Computed values

According to DFT-PBEsol, Al₃Sc₃YN₇ (space group R3m, #160) has a calculated electronic gap between occupied and empty levels of 0.200 eV. According to DFT-PBE, the alpha-Fe(110) surface (slab thickness = 9.8 Å) has a net magnetic moment μ of 2.24 μB/atom. At the DFT (LDA) level, an Al substitutional on Pb (Al_Pb) (next to 3 Se and 3 Te) in ordered PbS₀.₂₅Se₀.₂₅Te₀.₅ (space group R3m, #160) (6.25% Al substitution) shows a calculated width of the largest electronic gap close to E_F of 0.257 eV and a calculated electronic gap between occupied and empty levels of 0.000 eV. According to DFT (LDA), ordered TaW₀.₅Mo₀.₅S₄ (space group Cm, #8) (remark: doubtful: it includes the strain energy of another functional's geometry) has an E_mix (ref. W₃MoS₈ and Ta₃MoS₈, both Cm) of 2.182 meV atom⁻¹. According to DFT-PBE, TiRuO4 (space group Cmmm) has a density of states within about 0.2 eV of the Fermi energy of 0.554 states/eV per atom, a spin polarisation near the Fermi level of -37.90 % and a largest local spin magnetic moment μ_spin of 0.752 Bohr magnetons. At the SevenNet-l3i5 (machine-learned potential) level, ordered Mg₀.₅Zn₀.₅Al₂Se₄ (space group F4̄3m, #216) shows a transverse acoustic velocity v_T in polycrystalline form of 2.466 km s⁻¹ and an elastic Debye temperature θ_D of 292.3 K. At the DFT-r2SCAN level, rhombohedral perovskite CsGeCl₃ shows a volume of 32.1 A^3/atom. According to DFT-PBE, a neutral C-on-Ge antisite defect (C_Ge) in GeC₇ (space group P4̄3m, #215) (64-atom simulation cell) has a calculated width of the largest electronic gap close to E_F of 2.443 eV and a calculated electronic gap between occupied and empty levels of 2.443 eV. Experiment gives the (111) surface of LaB6 (Pm-3m) a work function of 2.9 eV (single crystal, (111) face, thermionic and retarding methods). At the PW91 level, the LaB₆(111) surface (space group Pm3̄m, #221) (slab thickness = 9.5 Å) shows a WF of 4.08 eV. At the DFT (LDA) level, the NiRuSi₄(101) surface (space group P4/mmm, #123) (slab thickness = 15.9 Å) (remark: doubtful: it includes the strain energy of another functional's geometry) shows a surface energy σ of 1.34 J/m^2. When ZnS (P63mc) is measured, the band gap is 3.84 eV (6H). According to DFT-PBE, 6H-ZnS has a calculated width of the largest electronic gap close to E_F of 2.036 eV and a calculated electronic gap between occupied and empty levels of 2.036 eV. At the vdW-DF-cx level, the neutral Ge self-interstitial (Geᵢ) in ordered Ge₀.₅Si₀.₅O₂ (space group C222₁, #20) (24 atoms per supercell, pure elements as reference) (remark: doubtful: it includes the strain energy of another functional's geometry) shows a formation enthalpy of 2.86 eV.